Calculated properties

DFT (PBEsol) predicts that cubic AuAl in P2$_{1}$3 has a DOS near E$_{F}$ (about ±0.2 eV) of 0.191 states/eV per atom.